rev-vdW-DF2//r2SCAN+rVV10 gives the reaction O-Ti(NMe2)3* + O3 → O-Ti(NMe2)2(NMeCH2-OOOH)* (oxidant's insertion; following O-H* + Ti(NMe2)4 → O-Ti(NMe2)3* + HNMe2; the grafted Ti is bonded to one O of the surface) on hydroxylated anatase TiO2(001), with 4.7 terminal OH per nm² (1.28 nm² cell) (remark: not checked against measurements; the starting surface has a lower form) an E_rxn (product vs. separated reactants) of -2.11 eV.
RPBE//r2SCAN+rVV10 gives the ligand transfer O* + SO2Cl2 → O-SO2Cl* + Cl*, which hands Cl to a top Al atom (originally bonded to 3 O) on clean (0001) facet of α-Al2O3 (A = 1.37 nm² per surface cell) (remark: not checked against measurements; includes a rearrangement of the surface) a product energy with respect to the separated reactants of -1.87 eV.
rev-vdW-DF2 predicts that cyclo[C(CC)CCCHCH]* -> CHCHC(CC)CC* on Al/Ru-terminated RuAl(110) (remark: not checked against measurements) has a ΔE_rxn (species adsorbed separately) of 0.77 eV.
RPBE//rev-vdW-DF2 predicts that the reaction Ru(dmbd)(CO)3* + O* → Ru(CH3C(CH2)C(CH2)CH2)(CO)3* + OH* on Ru(10-15) (dmbd: 2,3-dimethylbutadiene) (remark: this method puts whole depositions too far uphill) has a ΔE_rxn (species adsorbed separately) of 0.53 eV.
RPBE//rev-vdW-DF2 predicts that the reaction [CH3][N]1[SiH2]2[N]([CH3])[C]12[CH3]* → [CH3][N]1[SiH]2[N]([CH3])[C]12[CH3]* + H* on Ni/Si-terminated NiSi(010) (axes b < a < c) (remark: not checked against measurements; a bond is so stretched that an adsorbate may be little more than its pieces; a pose with a barely broken bond is lower) has a ΔE_rxn (species adsorbed separately) of -0.46 eV.
RPBE//rev-vdW-DF2 predicts that the reaction Cu(CH3)* + H* → Cu* + CH4* on Al/Cu-terminated η2-CuAl(001) (axes b < c < a) (remark: this method puts whole depositions too far uphill) has a ΔE_rxn (species adsorbed separately) of -0.07 eV.
RPBE//rev-vdW-DF2 gives the reaction CH3OH* → CH3* + OH* on Mo(110) precovered with 2.9 (CH3)3CN per nm² (1.75 nm² cell) (remark: not checked against measurements) a ΔE_rxn (species adsorbed separately) of -1.73 eV.
optB88-vdW//rev-vdW-DF2 gives the reaction Al(CH3)2Cl2* → Al(CH3)Cl2* + CH3* on Al-terminated Ni2Al3(10-11) (remark: this method puts whole depositions too far uphill) a ΔE_rxn (species adsorbed separately) of -0.76 eV.
RPBE//rev-vdW-DF2 predicts that the reaction MoHCp2* → MoH(Cp)* + (Cp)* on Si-terminated Mo5Si3(110) (remark: this method puts whole depositions too far uphill) has a ΔE_rxn (species adsorbed separately) of -1.00 eV.
PBE0-D3(BJ) on r2SCAN+rVV10 geometries predicts that the reaction Ge-Se + NH3 → Ge-NH2 + H-Se of one molecule with one Ge-Se bond in GeSe2 in the amorphous state (for one 2.37 Å Ge–Se bond chosen for its low-energy transition state, attacked Ge coordinated by 4 Se, leaving Se by 2 Ge, Ge–Se–Ge angle 101°) (remark: the same calculation in r2SCAN+rVV10 missed its lab check on reaction energies; a learned potential made the glass) has a reaction energy relative to the gas-phase molecule and the pristine glass (negative = exothermic) of 0.20 eV.
r2SCAN+rVV10 predicts that the reaction Nb-O + CH3OH → Nb-OCH3 + H-O of one molecule with one Nb-O bond in Nb2O5 in the amorphous state (for one 2.05 Å Nb–O bond chosen for its low-energy transition state, attacked Nb coordinated by 6 O, leaving O by 2 Nb, Nb–O–Nb angle 135°) (remark: this method missed its lab check on reaction energies; a learned potential made the glass; the search is unsure in glasses with a metal; the attacked bond doesn't fully break) has a reaction energy relative to the gas-phase molecule and the pristine glass (negative = exothermic) of -0.22 eV.
rev-vdW-DF2 gives the reaction Al(C2H5)2(dmap)* → Al(C2H5)(dmap)* + C2H5* on Al-terminated NiAl(100) (dmap: 1-dimethylamino-2-propoxide) (remark: this method puts whole depositions too far uphill) a ΔE_rxn (species adsorbed separately) of -0.73 eV.
rev-vdW-DF2 predicts that the elementary step SiH3Cl* → SiH3* + Cl* on the Si-terminated (210) surface of HfSi (cell with b < c < a) (remark: not checked against measurements) has a ΔE_rxn (species adsorbed separately) of -0.42 eV.
RPBE//r2SCAN+rVV10 predicts that the etch step *OH + *OH → *O + H2O(g) (H2O forming from OH and a neighbouring OH; once the site has reacted with 2 HCl) on bare (111)-oriented bixbyite In2O3 surface (1.78 nm² slab model) (remark: not checked against measurements; other bonds change too; the initial surface may have a lower form) has a reaction energy (to the separated products, at the best site found) of 1.48 eV.
rev-vdW-DF2 gives the reaction ZrCp2Cl2* + H* → ZrCpCl2* + CpH* on Al-terminated D023-ZrAl3(110) (remark: this method puts whole depositions too far uphill) a ΔE_rxn (species adsorbed separately) of -0.38 eV.
r2SCAN on r2SCAN+rVV10 geometries predicts that the reaction Zn-O + NH3 → Zn-NH2 + H-O of one molecule with one Zn-O bond in InGaZnO4 in the amorphous state (at one 1.97 Å bond picked for a low transition state, with the attacked Zn bonded to 5 O, and the leaving O to 2 Zn, 1 Ga and 1 In at angles of 91°, 104° and 148° to the bond) (remark: the same calculation in r2SCAN+rVV10 missed its lab check on reaction energies; a learned potential made the glass; other bonds change too; the search is unsure in glasses with a metal; the attacked bond doesn't fully break; includes a lasting rearrangement of the glass) has a reaction energy relative to the gas-phase molecule and the pristine glass (negative = exothermic) of 0.05 eV.